Relaxed structures from a DFT study of Ru(acac)2 adsorbed on Al-terminated RuAl(100) precovered with 7.4 Al per nm²

They can include metastable forms and reference structures, such as a clean host or a free molecule. Learned potentials proposed many of the starting structures, and made any amorphous part.

A slab (Al84C10H14O4Ru55), relaxed in rev-vdW-DF2 with the first 72 atoms held:
167
Lattice="12.6974 0 0 0 12.6974 0 0 0 30" pbc="T T F"
Al 0 0 6
Al 4.233 0 6
Al 8.465 0 6
Al 2.116 2.116 6
Al 6.349 2.116 6
Al 10.581 2.116 6
Al 0 4.233 6
Al 4.233 4.233 6
Al 8.465 4.233 6
Al 2.116 6.349 6
Al 6.349 6.349 6
Al 10.581 6.349 6
Al 0 8.465 6
Al 4.233 8.465 6
Al 8.465 8.465 6
Al 2.116 10.581 6
Al 6.349 10.581 6
Al 10.581 10.581 6
Ru 2.116 0 7.496
Ru 6.349 0 7.496
Ru 10.581 0 7.496
Ru 0 2.116 7.496
Ru 4.233 2.116 7.496
Ru 8.465 2.116 7.496
Ru 2.116 4.233 7.496
Ru 6.349 4.233 7.496
Ru 10.581 4.233 7.496
Ru 0 6.349 7.496
Ru 4.233 6.349 7.496
Ru 8.465 6.349 7.496
Ru 2.116 8.465 7.496
Ru 6.349 8.465 7.496
Ru 10.581 8.465 7.496
Ru 0 10.581 7.496
Ru 4.233 10.581 7.496
Ru 8.465 10.581 7.496
Al 0 0 8.993
Al 4.233 0 8.993
Al 8.465 0 8.993
Al 2.116 2.116 8.993
Al 6.349 2.116 8.993
Al 10.581 2.116 8.993
Al 0 4.233 8.993
Al 4.233 4.233 8.993
Al 8.465 4.233 8.993
Al 2.116 6.349 8.993
Al 6.349 6.349 8.993
Al 10.581 6.349 8.993
Al 0 8.465 8.993
Al 4.233 8.465 8.993
Al 8.465 8.465 8.993
Al 2.116 10.581 8.993
Al 6.349 10.581 8.993
Al 10.581 10.581 8.993
Ru 2.116 0 10.489
Ru 6.349 0 10.489
Ru 10.581 0 10.489
Ru 0 2.116 10.489
Ru 4.233 2.116 10.489
Ru 8.465 2.116 10.489
Ru 2.116 4.233 10.489
Ru 6.349 4.233 10.489
Ru 10.581 4.233 10.489
Ru 0 6.349 10.489
Ru 4.233 6.349 10.489
Ru 8.465 6.349 10.489
Ru 2.116 8.465 10.489
Ru 6.349 8.465 10.489
Ru 10.581 8.465 10.489
Ru 0 10.581 10.489
Ru 4.233 10.581 10.489
Ru 8.465 10.581 10.489
Al 2.119 2.108 11.939
Al 2.112 6.347 11.94
Al 8.457 8.446 11.95
Al 0.001 8.46 11.939
Al 4.23 8.457 11.945
Al 2.111 10.572 11.943
Al 6.34 10.589 11.944
Al 10.58 10.594 11.94
Al 4.233 0.005 11.951
Al 8.485 0.041 11.958
Al 12.691 0.001 11.952
Al 6.373 2.145 11.966
Al 10.56 2.141 11.993
Al 4.262 4.223 11.957
Al 8.492 4.226 12.015
Al 12.665 4.222 11.969
Al 10.557 6.316 11.988
Al 6.356 6.352 11.97
Ru 6.384 0.043 13.469
Ru 12.651 2.076 13.533
Ru 2.163 4.243 13.469
Ru 6.381 4.244 13.531
Ru 4.215 6.341 13.494
Ru 0.008 6.368 13.494
Ru 2.107 8.448 13.479
Ru 6.318 8.488 13.494
Ru 10.598 8.495 13.472
Ru 4.214 10.561 13.484
Ru 12.686 10.565 13.475
Ru 8.466 10.653 13.46
Ru 2.107 12.659 13.486
Ru 10.578 12.694 13.518
Ru 4.304 2.118 13.551
Ru 8.46 2.11 13.569
Ru 8.419 6.323 13.613
Ru 10.534 4.208 13.779
Al 2.119 2.1 14.627
Al 0.12 4.233 14.701
Al 8.464 8.559 14.661
Al 4.244 12.661 14.738
Al 6.249 6.359 14.846
Al 10.586 6.437 14.778
Al 4.189 8.432 14.832
Al 2.067 10.523 14.826
Al 6.347 10.63 14.76
Al 10.589 10.605 14.84
Al 12.675 12.618 14.836
Al 4.276 4.257 14.867
Al 2.14 6.367 14.864
Al 0.021 8.498 14.858
Al 10.485 1.994 14.968
Al 6.408 2.179 14.955
Al 8.503 12.688 14.997
Al 8.334 4.119 15.173
Al 10.995 4.364 16.473
Al 8.361 6.704 16.5
Al 4.171 10.575 16.526
Al 2.133 12.638 16.536
Al 0.336 2.01 16.57
Al 3.832 2.114 16.581
Al 2.07 4.203 16.63
Al 0.052 6.388 16.613
Al 10.543 8.415 16.618
Al 6.348 8.553 16.574
Al 8.451 10.43 16.632
O 11.127 2.351 16.769
Al 6.105 12.623 16.811
Ru 8.018 1.696 16.855
O 8.391 4.939 16.95
O 5.108 1.41 17.665
C 10.064 1.875 17.674
H 5.647 4.162 17.742
C 9.506 4.388 17.799
H 10.872 12.585 17.985
C 6.317 2.123 18.083
C 9.245 2.957 18.156
O 6.322 11.811 18.465
C 10.601 0.789 18.558
C 5.978 3.511 18.566
H 9.877 6.294 18.82
C 7.113 1.292 19.006
H 6.853 3.987 19.024
C 9.617 5.246 19.049
H 11.51 1.14 19.091
H 8.929 2.841 19.198
H 9.851 0.504 19.307
H 5.166 3.46 19.317
C 6.952 12.623 19.272
H 8.671 5.244 19.623
H 10.412 4.851 19.701
H 7.643 1.831 19.79
H 8.252 11.201 20.189
C 7.532 11.981 20.493
H 6.729 11.468 21.046
H 8.027 0.003 21.155

A slab (Al84C10H14O4Ru55), relaxed in rev-vdW-DF2 with the first 72 atoms held:
167
Lattice="12.6974 0 0 0 12.6974 0 0 0 30" pbc="T T F"
Al 0 0 6
Al 4.233 0 6
Al 8.465 0 6
Al 2.116 2.116 6
Al 6.349 2.116 6
Al 10.581 2.116 6
Al 0 4.233 6
Al 4.233 4.233 6
Al 8.465 4.233 6
Al 2.116 6.349 6
Al 6.349 6.349 6
Al 10.581 6.349 6
Al 0 8.465 6
Al 4.233 8.465 6
Al 8.465 8.465 6
Al 2.116 10.581 6
Al 6.349 10.581 6
Al 10.581 10.581 6
Ru 2.116 0 7.496
Ru 6.349 0 7.496
Ru 10.581 0 7.496
Ru 0 2.116 7.496
Ru 4.233 2.116 7.496
Ru 8.465 2.116 7.496
Ru 2.116 4.233 7.496
Ru 6.349 4.233 7.496
Ru 10.581 4.233 7.496
Ru 0 6.349 7.496
Ru 4.233 6.349 7.496
Ru 8.465 6.349 7.496
Ru 2.116 8.465 7.496
Ru 6.349 8.465 7.496
Ru 10.581 8.465 7.496
Ru 0 10.581 7.496
Ru 4.233 10.581 7.496
Ru 8.465 10.581 7.496
Al 0 0 8.993
Al 4.233 0 8.993
Al 8.465 0 8.993
Al 2.116 2.116 8.993
Al 6.349 2.116 8.993
Al 10.581 2.116 8.993
Al 0 4.233 8.993
Al 4.233 4.233 8.993
Al 8.465 4.233 8.993
Al 2.116 6.349 8.993
Al 6.349 6.349 8.993
Al 10.581 6.349 8.993
Al 0 8.465 8.993
Al 4.233 8.465 8.993
Al 8.465 8.465 8.993
Al 2.116 10.581 8.993
Al 6.349 10.581 8.993
Al 10.581 10.581 8.993
Ru 2.116 0 10.489
Ru 6.349 0 10.489
Ru 10.581 0 10.489
Ru 0 2.116 10.489
Ru 4.233 2.116 10.489
Ru 8.465 2.116 10.489
Ru 2.116 4.233 10.489
Ru 6.349 4.233 10.489
Ru 10.581 4.233 10.489
Ru 0 6.349 10.489
Ru 4.233 6.349 10.489
Ru 8.465 6.349 10.489
Ru 2.116 8.465 10.489
Ru 6.349 8.465 10.489
Ru 10.581 8.465 10.489
Ru 0 10.581 10.489
Ru 4.233 10.581 10.489
Ru 8.465 10.581 10.489
Al 4.247 0.01 11.945
Al 2.125 2.124 11.942
Al 10.546 2.084 11.943
Al 0.01 4.24 11.942
Al 8.463 4.224 11.947
Al 6.349 6.355 11.948
Al 4.238 8.469 11.949
Al 12.672 12.664 11.944
Al 6.351 2.116 11.963
Al 4.234 4.242 11.953
Al 2.118 6.355 11.955
Al 10.589 6.369 11.958
Al 12.692 8.448 11.971
Al 8.488 8.493 11.992
Al 2.096 10.577 11.951
Al 6.379 10.595 11.979
Al 10.55 10.581 12.006
Al 8.468 12.676 11.992
Ru 12.655 2.088 13.414
Ru 2.066 0.004 13.479
Ru 10.576 0.015 13.504
Ru 8.468 2.124 13.522
Ru 4.232 2.155 13.502
Ru 2.123 4.243 13.505
Ru 10.583 4.159 13.464
Ru 6.358 4.254 13.489
Ru 0.031 6.315 13.518
Ru 8.453 6.32 13.495
Ru 4.24 6.365 13.493
Ru 2.136 8.47 13.504
Ru 6.343 8.452 13.51
Ru 4.19 10.577 13.49
Ru 12.668 10.563 13.507
Ru 6.388 0.045 13.562
Ru 10.627 8.494 13.616
Ru 8.514 10.612 13.767
Al 4.196 0.019 14.661
Al 2.065 2.122 14.741
Al 10.587 6.263 14.677
Al 6.244 10.585 14.728
Al 6.368 2.202 14.845
Al 12.685 4.149 14.789
Al 4.269 4.291 14.84
Al 8.464 8.397 14.789
Al 0.1 8.456 14.849
Al 12.684 12.658 14.832
Al 8.466 4.203 14.854
Al 6.328 6.321 14.872
Al 2.162 6.372 14.856
Al 4.207 8.451 14.88
Al 2.063 10.583 14.856
Al 8.584 0.115 14.973
Al 10.55 2.099 14.988
Al 10.713 10.714 15.137
Al 4.184 2.158 16.537
Al 10.687 8.16 16.514
Al 8.078 10.471 16.528
Al 2.419 0.002 16.646
Al 6.026 0.125 16.571
Al 2.118 4.181 16.555
Al 12.693 6.274 16.583
Al 8.518 6.422 16.634
Al 6.306 8.452 16.628
Al 4.256 10.645 16.633
Ru 11.032 0.253 16.655
Al 10.62 4.43 16.682
O 7.922 12.475 16.81
Al 0.072 2.084 16.923
O 10.672 9.933 16.957
C 9.04 0.277 17.629
O 1.171 0.758 17.721
H 8.399 2.348 17.707
H 0.449 10.756 17.675
C 9.582 10.504 17.854
C 9.852 11.945 18.187
C 12.581 0.092 18.277
C 8.659 1.515 18.379
O 12.35 2.952 18.465
C 0.25 11.347 18.579
H 9.225 8.603 18.876
H 7.78 1.312 19.024
H 9.497 1.827 19.019
C 9.501 9.647 19.104
H 12.139 10.846 19.125
H 1.153 11.331 19.221
H 10.246 12.156 19.188
C 12.242 0.84 19.513
C 12.156 2.198 19.562
H 10.457 9.636 19.658
H 8.725 10.047 19.775
H 12.084 0.273 20.434
H 10.945 3.604 20.626
C 11.84 2.982 20.796
H 12.666 3.672 21.032
H 11.664 2.327 21.659

A slab (Al84C10H14O4Ru55), relaxed in rev-vdW-DF2 with the first 72 atoms held:
167
Lattice="12.6974 0 0 0 12.6974 0 0 0 30" pbc="T T F"
Al 0 0 6
Al 4.233 0 6
Al 8.465 0 6
Al 2.116 2.116 6
Al 6.349 2.116 6
Al 10.581 2.116 6
Al 0 4.233 6
Al 4.233 4.233 6
Al 8.465 4.233 6
Al 2.116 6.349 6
Al 6.349 6.349 6
Al 10.581 6.349 6
Al 0 8.465 6
Al 4.233 8.465 6
Al 8.465 8.465 6
Al 2.116 10.581 6
Al 6.349 10.581 6
Al 10.581 10.581 6
Ru 2.116 0 7.496
Ru 6.349 0 7.496
Ru 10.581 0 7.496
Ru 0 2.116 7.496
Ru 4.233 2.116 7.496
Ru 8.465 2.116 7.496
Ru 2.116 4.233 7.496
Ru 6.349 4.233 7.496
Ru 10.581 4.233 7.496
Ru 0 6.349 7.496
Ru 4.233 6.349 7.496
Ru 8.465 6.349 7.496
Ru 2.116 8.465 7.496
Ru 6.349 8.465 7.496
Ru 10.581 8.465 7.496
Ru 0 10.581 7.496
Ru 4.233 10.581 7.496
Ru 8.465 10.581 7.496
Al 0 0 8.993
Al 4.233 0 8.993
Al 8.465 0 8.993
Al 2.116 2.116 8.993
Al 6.349 2.116 8.993
Al 10.581 2.116 8.993
Al 0 4.233 8.993
Al 4.233 4.233 8.993
Al 8.465 4.233 8.993
Al 2.116 6.349 8.993
Al 6.349 6.349 8.993
Al 10.581 6.349 8.993
Al 0 8.465 8.993
Al 4.233 8.465 8.993
Al 8.465 8.465 8.993
Al 2.116 10.581 8.993
Al 6.349 10.581 8.993
Al 10.581 10.581 8.993
Ru 2.116 0 10.489
Ru 6.349 0 10.489
Ru 10.581 0 10.489
Ru 0 2.116 10.489
Ru 4.233 2.116 10.489
Ru 8.465 2.116 10.489
Ru 2.116 4.233 10.489
Ru 6.349 4.233 10.489
Ru 10.581 4.233 10.489
Ru 0 6.349 10.489
Ru 4.233 6.349 10.489
Ru 8.465 6.349 10.489
Ru 2.116 8.465 10.489
Ru 6.349 8.465 10.489
Ru 10.581 8.465 10.489
Ru 0 10.581 10.489
Ru 4.233 10.581 10.489
Ru 8.465 10.581 10.489
Al 10.551 2.122 11.946
Al 12.692 4.244 11.93
Al 6.349 6.344 11.946
Al 10.585 6.345 11.946
Al 2.114 6.377 11.944
Al 8.466 8.465 11.934
Al 10.59 10.583 11.934
Al 8.439 0.011 11.955
Al 2.141 2.09 11.963
Al 6.339 2.115 11.983
Al 4.249 4.201 11.953
Al 8.463 4.217 11.967
Al 0.015 8.459 11.958
Al 4.226 8.494 11.976
Al 2.15 10.599 12.007
Al 6.319 10.598 11.984
Al 0.023 12.692 11.956
Al 4.216 12.676 12.033
Ru 12.665 2.119 13.433
Ru 2.139 4.271 13.439
Ru 6.345 0.029 13.542
Ru 10.543 0.009 13.465
Ru 6.35 4.236 13.507
Ru 10.58 4.222 13.511
Ru 0.018 6.347 13.515
Ru 4.236 6.336 13.467
Ru 8.454 6.341 13.487
Ru 2.119 8.463 13.536
Ru 6.345 8.46 13.479
Ru 10.594 8.474 13.485
Ru 8.505 10.596 13.475
Ru 12.692 10.581 13.47
Ru 4.25 2.099 13.619
Ru 8.455 2.107 13.56
Ru 2.112 12.693 13.67
Ru 4.213 10.551 13.775
Al 2.063 2.215 14.709
Al 0.036 4.208 14.733
Al 10.577 6.356 14.732
Al 8.468 8.466 14.717
Al 12.577 0.016 14.775
Al 10.571 2.095 14.846
Al 8.455 4.23 14.847
Al 4.237 4.272 14.826
Al 6.333 6.32 14.828
Al 0.008 8.475 14.838
Al 6.467 10.606 14.778
Al 10.641 10.604 14.814
Al 6.394 2.172 14.933
Al 2.145 6.353 14.857
Al 4.243 8.329 14.862
Al 1.978 10.507 14.942
Al 8.461 12.691 14.88
Al 4.316 12.683 15.044
Al 2.019 0.154 16.443
Al 0.047 2.139 16.595
Al 2.122 4.163 16.637
Al 10.678 4.318 16.622
Al 12.656 6.296 16.626
Al 8.551 6.386 16.639
Al 10.58 8.38 16.621
Al 6.493 8.456 16.582
Al 4.505 10.432 16.596
Al 8.62 10.433 16.587
Al 4.108 2.092 16.726
O 5.963 2.367 16.73
O 1.529 11.027 16.69
Al 6.747 12.241 17.277
H 8.572 2.477 17.396
C 6.639 1.541 17.725
H 2.481 8.804 17.857
C 2.374 11.053 17.874
Ru 4.003 12.499 17.908
C 3.062 9.72 18.042
C 7.865 2.282 18.218
H 7.589 3.256 18.666
C 5.665 1.236 18.853
H 0.922 12.344 18.917
H 8.398 1.682 18.974
C 3.964 9.772 19.126
C 1.457 11.391 19.06
H 0.698 10.592 19.151
O 6.937 11.983 19.152
H 4.22 7.647 19.342
H 5.242 2.094 19.406
O 4.476 10.91 19.42
C 6.144 0.18 19.671
C 4.383 8.571 19.914
H 2.026 11.453 19.998
H 5.442 8.657 20.199
H 3.784 8.51 20.837
C 5.862 0.08 21.132
H 4.991 0.684 21.419
H 5.711 11.728 21.412
H 6.743 0.46 21.676

A slab (Al84C10H14O4Ru55), relaxed in rev-vdW-DF2 with the first 72 atoms held:
167
Lattice="12.6974 0 0 0 12.6974 0 0 0 30" pbc="T T F"
Al 0 0 6
Al 4.233 0 6
Al 8.465 0 6
Al 2.116 2.116 6
Al 6.349 2.116 6
Al 10.581 2.116 6
Al 0 4.233 6
Al 4.233 4.233 6
Al 8.465 4.233 6
Al 2.116 6.349 6
Al 6.349 6.349 6
Al 10.581 6.349 6
Al 0 8.465 6
Al 4.233 8.465 6
Al 8.465 8.465 6
Al 2.116 10.581 6
Al 6.349 10.581 6
Al 10.581 10.581 6
Ru 2.116 0 7.496
Ru 6.349 0 7.496
Ru 10.581 0 7.496
Ru 0 2.116 7.496
Ru 4.233 2.116 7.496
Ru 8.465 2.116 7.496
Ru 2.116 4.233 7.496
Ru 6.349 4.233 7.496
Ru 10.581 4.233 7.496
Ru 0 6.349 7.496
Ru 4.233 6.349 7.496
Ru 8.465 6.349 7.496
Ru 2.116 8.465 7.496
Ru 6.349 8.465 7.496
Ru 10.581 8.465 7.496
Ru 0 10.581 7.496
Ru 4.233 10.581 7.496
Ru 8.465 10.581 7.496
Al 0 0 8.993
Al 4.233 0 8.993
Al 8.465 0 8.993
Al 2.116 2.116 8.993
Al 6.349 2.116 8.993
Al 10.581 2.116 8.993
Al 0 4.233 8.993
Al 4.233 4.233 8.993
Al 8.465 4.233 8.993
Al 2.116 6.349 8.993
Al 6.349 6.349 8.993
Al 10.581 6.349 8.993
Al 0 8.465 8.993
Al 4.233 8.465 8.993
Al 8.465 8.465 8.993
Al 2.116 10.581 8.993
Al 6.349 10.581 8.993
Al 10.581 10.581 8.993
Ru 2.116 0 10.489
Ru 6.349 0 10.489
Ru 10.581 0 10.489
Ru 0 2.116 10.489
Ru 4.233 2.116 10.489
Ru 8.465 2.116 10.489
Ru 2.116 4.233 10.489
Ru 6.349 4.233 10.489
Ru 10.581 4.233 10.489
Ru 0 6.349 10.489
Ru 4.233 6.349 10.489
Ru 8.465 6.349 10.489
Ru 2.116 8.465 10.489
Ru 6.349 8.465 10.489
Ru 10.581 8.465 10.489
Ru 0 10.581 10.489
Ru 4.233 10.581 10.489
Ru 8.465 10.581 10.489
Al 10.57 2.104 11.949
Al 8.467 4.245 11.944
Al 6.343 6.347 11.949
Al 4.228 0.01 11.953
Al 2.117 2.104 11.965
Al 6.338 2.115 11.959
Al 4.234 4.225 11.955
Al 12.689 4.238 11.956
Al 10.587 6.342 11.959
Al 2.107 6.357 11.954
Al 0.004 8.462 11.967
Al 4.231 8.462 11.953
Al 8.47 8.487 11.969
Al 2.108 10.585 11.962
Al 6.371 10.584 11.964
Al 10.577 10.589 11.979
Al 0.004 12.684 11.955
Al 8.487 12.693 11.962
Ru 6.404 0.026 13.508
Ru 10.613 0.007 13.491
Ru 12.645 2.093 13.485
Ru 8.476 2.154 13.473
Ru 2.123 4.248 13.485
Ru 6.347 4.226 13.492
Ru 10.563 4.18 13.531
Ru 0.009 6.344 13.543
Ru 8.44 6.342 13.489
Ru 4.229 6.35 13.485
Ru 6.346 8.447 13.512
Ru 2.113 8.46 13.511
Ru 10.605 8.488 13.514
Ru 0.009 10.583 13.524
Ru 4.224 10.561 13.484
Ru 4.237 2.137 13.556
Ru 8.49 10.612 13.63
Ru 2.077 12.688 13.575
Al 10.557 6.329 14.715
Al 4.268 12.678 14.677
Al 8.534 0.14 14.836
Al 2.055 2.159 14.756
Al 0.003 4.187 14.77
Al 6.307 6.306 14.846
Al 8.496 8.422 14.788
Al 6.297 10.585 14.757
Al 6.396 2.153 14.867
Al 8.421 4.222 14.854
Al 4.258 4.281 14.859
Al 2.155 6.368 14.857
Al 4.197 8.436 14.858
Al 0.024 8.478 14.875
Al 2.117 10.536 14.855
Al 10.665 10.604 14.926
Al 12.652 12.687 14.923
Al 10.523 2.011 14.998
Al 6.351 8.482 16.546
Al 2.391 0.019 16.552
Al 4.149 2.114 16.574
Al 2.121 4.211 16.589
Al 10.55 4.355 16.572
Al -0.001 6.261 16.583
Al 8.431 6.384 16.592
Al 8.29 10.538 16.55
Al 4.282 10.631 16.625
Ru 10.475 12.42 16.564
Al 6.075 0.118 16.663
Al 12.567 2.283 16.761
Al 10.666 8.111 16.819
O 0.535 0.435 16.898
H 0.208 10.453 17.097
O 7.598 12.126 17.44
C 12.283 12.407 17.872
H 8.397 2.005 18.012
C 0.126 10.999 18.047
C 8.856 12.592 18.004
O 10.326 9.172 18.159
C 9.236 10.084 18.282
C 9.702 11.522 18.429
O 12.605 2.638 18.502
H 1.131 11.04 18.516
C 8.731 1.214 18.701
H 12.161 10.415 18.697
H 9.701 1.505 19.128
C 12.288 0.387 19.179
H 7.988 8.641 19.321
H 10.346 11.739 19.289
H 7.994 1.137 19.523
C 12.46 1.71 19.453
C 8.377 9.663 19.467
H 7.523 10.345 19.607
H 12.19 12.422 20.042
H 8.981 9.662 20.394
C 12.498 2.261 20.845
H 0.761 2.771 21.022
H 11.708 3.019 20.966
H 12.364 1.476 21.599
